First-principles data

We ran r2SCAN molecular dynamics on the recoil ejection of Cu from the surface of initially clean Cu(111) surface with H at a coverage of 6.1 × 10¹⁴ cm⁻² (θ = 0° kick along the outward normal to Cu, anchored by 9 Cu-Cu and 2 Cu-H bonds, 0.94 Å below the highest atom, 0.66 nm² cell, 0 K) (remark: this method missed its lab check on differences between elements' cohesive energies; may be off, as the trajectory didn't conserve energy well; it probably has to squeeze past another atom; from the kinematics of one elastic head-on hit from behind, so not a sputtering threshold) and found that its minimum He ion energy to give the threshold recoil is 23.3 eV, its minimum Ne ion energy to give the threshold recoil is 7.09 eV, its minimum Ar ion energy to give the threshold recoil is 5.47 eV, its minimum Kr ion energy to give the threshold recoil is 5.28 eV, its minimum Xe ion energy to give the threshold recoil is 5.90 eV and its minimum electron energy to give the threshold recoil is 133 keV.
We ran r2SCAN molecular dynamics on the recoil ejection of Ir from the surface of bare Ir(111) (kick along the outward normal to the Ir atom, which has 9 Ir-Ir bonds to the surface and is outermost, 0.76 nm² cell at 0 K) (remark: this method missed its lab check on differences between elements' cohesive energies; from the kinematics of one elastic head-on hit from behind, so not a sputtering threshold) and found that its minimum He ion energy to give the threshold recoil is 117 eV, its minimum Ne ion energy to give the threshold recoil is 27.2 eV, its minimum Ar ion energy to give the threshold recoil is 16.4 eV, its minimum Kr ion energy to give the threshold recoil is 11.0 eV, its minimum Xe ion energy to give the threshold recoil is 9.68 eV and its minimum electron energy to give the threshold recoil is 537 keV.
When the recoil ejection of Hf from the surface of hydroxylated monoclinic HfO₂(1̄11) surface (terminal OH 2.3 nm⁻², bridging OH 2.3 nm⁻²) after OH-to-Br substitution of 0.8 nm⁻² (outward normal recoil of Hf (6 Hf-O, 1 Hf-Br surface bonds, depth 2.12 Å below the top atom), cell area 1.31 nm², 0 K) is calculated with r2SCAN molecular dynamics (remark: not checked against measurements; it passes close to another atom; from the kinematics of one elastic head-on hit from behind, so not a sputtering threshold), the minimum He ion energy to give the threshold recoil is 251 eV, the minimum Ne ion energy to give the threshold recoil is 59.0 eV, the minimum Ar ion energy to give the threshold recoil is 36.1 eV, the minimum Kr ion energy to give the threshold recoil is 24.8 eV, the minimum Xe ion energy to give the threshold recoil is 22.1 eV and the minimum electron energy to give the threshold recoil is 922 keV.
When the recoil ejection of H from the surface of hydrogen-terminated silicon (111) surface (one H per topmost atom) after uptake of 0.9 HCl per square nanometer (1.15 nm² slab at 0 K, outermost H launched along the outward normal, 1 bond to substrate Si) is calculated with r2SCAN molecular dynamics (remark: this method missed its lab check on differences between elements' cohesive energies; from the kinematics of one elastic head-on hit from behind, so not a sputtering threshold), the minimum He ion energy to give the threshold recoil is 5.44 eV, the minimum Ne ion energy to give the threshold recoil is 19.3 eV, the minimum Ar ion energy to give the threshold recoil is 36.4 eV, the minimum Kr ion energy to give the threshold recoil is 74.5 eV, the minimum Xe ion energy to give the threshold recoil is 116 eV and the minimum electron energy to give the threshold recoil is 1.61 keV.
When the recoil ejection of O from the surface of bare a-Al₂O₃ (O bonded to 3 Al atoms of the slab and 0.71 Å lower than the highest atom, initial velocity along the outward normal, 1.11 nm² supercell, T = 0 K) is calculated with r2SCAN molecular dynamics (remark: not checked against measurements; a learned potential made the glass; from the kinematics of one elastic head-on hit from behind, so not a sputtering threshold), the minimum He ion energy to give the threshold recoil is 18.5 eV, the minimum Ne ion energy to give the threshold recoil is 12.0 eV, the minimum Ar ion energy to give the threshold recoil is 14.5 eV, the minimum Kr ion energy to give the threshold recoil is 22.0 eV, the minimum Xe ion energy to give the threshold recoil is 30.6 eV and the minimum electron energy to give the threshold recoil is 80.2 keV.
We ran r2SCAN molecular dynamics on the recoil ejection of F from the surface of rearranged form of fluorinated wurtzite ZnO(10-10), with F (F bonded to 3 Zn atoms of the slab and 1.93 Å lower than the highest atom, initial velocity along the outward normal, 1.34 nm² supercell, T = 0 K) (remark: not checked against measurements; from the kinematics of one elastic head-on hit from behind, so not a sputtering threshold) and found that its minimum He ion energy to give the threshold recoil is 12.3 eV, its minimum Ne ion energy to give the threshold recoil is 7.06 eV, its minimum Ar ion energy to give the threshold recoil is 8.07 eV, its minimum Kr ion energy to give the threshold recoil is 11.7 eV, its minimum Xe ion energy to give the threshold recoil is 16.0 eV and its minimum electron energy to give the threshold recoil is 57.8 keV.
When the recoil ejection of Br from the surface of initially clean Al(110) surface with Br at a coverage of 2.2 × 10¹⁴ cm⁻² (0.90 nm² slab at 0 K, outermost Br launched along the outward normal, 1 bond to substrate Al) is calculated with r2SCAN molecular dynamics (remark: this method missed its lab check on differences between elements' cohesive energies; from the kinematics of one elastic head-on hit from behind, so not a sputtering threshold), the minimum He ion energy to give the threshold recoil is 18.2 eV, the minimum Ne ion energy to give the threshold recoil is 5.12 eV, the minimum Ar ion energy to give the threshold recoil is 3.71 eV, the minimum Kr ion energy to give the threshold recoil is 3.30 eV, the minimum Xe ion energy to give the threshold recoil is 3.51 eV and the minimum electron energy to give the threshold recoil is 109 keV.